First-principles data

Si3Te4 (R-3m)
functional: r2SCAN+rVV10
bulk modulus: 42 GPa

ordered In0.25Ga0.75BO3 (R32)
functional: r2SCAN+rVV10
bulk modulus: 204 GPa

La5Bi3 (P63/mcm)
functional: r2SCAN+rVV10
bulk modulus: 55 GPa

Co3Au2HgSn2 (Fmmm)
functional: r2SCAN
bulk modulus: 91 GPa

BiMg3I3 (I4132)
functional: r2SCAN+rVV10
bulk modulus: 26 GPa

Ni(BF4)F (I-4)
functional: r2SCAN+U+rVV10
bulk modulus: 30 GPa

PdPtF8 (C2)
functional: r2SCAN+rVV10
bulk modulus: 49 GPa

LaYO2 (Pnma)
functional: PBEsol
bulk modulus: 86 GPa

In2SbSe2 (C2/m)
functional: r2SCAN+rVV10
bulk modulus: 31 GPa

Ca4ZnO5 (I4/m)
functional: r2SCAN
bulk modulus: 125 GPa

Sc3C2 (C2/m)
functional: r2SCAN
bulk modulus: 105 GPa

TiSi2P2SeS (Pnma)
functional: r2SCAN
bulk modulus: 30 GPa